Simulation summary

AlGaSSe2 (Pmm2), superlattice with a 2 + 2 repeat by GGA-PBEsol (remark: doubtful) → mean electron mass 0.25 m_e
triiron silicide (Fe3Si) (Pm-3n) by GGA-PBEsol → lattice constant a 4.439 Å, density 7.425 g/cm³, mean distance to the nearest neighbour 2.285 Å, mean distance from Si to its 12 nearest neighbours 2.482 Å; vs observed: Fe3Si (Fm-3m): density = 7.191 g/cm³ (single crystal, 293 K)
RhAuCd4 (P4/mmm) by PET-MAD-S 1.6 (machine-learned potential) → elastic constant C44 11.22 GPa, highest zone-centre vibration of the computed cell 177.7 cm⁻¹, Poisson's ratio (Hill average) 0.433, longitudinal speed of sound in a polycrystal 3.051 km/s, transverse speed of sound in a polycrystal 1.049 km/s, elastic Debye temperature 126.3 K
Hf2Ru2SiGe (P-6m2), 2 + 2 superlattice by r²SCAN → density 11.26 g/cm³, mean distance to the nearest neighbour 2.598 Å, lattice constant a 4.248 Å, lattice constant c 12.46 Å, mean distance from Ge to its 3 nearest neighbours 2.453 Å, mean distance from Si to its 3 nearest neighbours 2.453 Å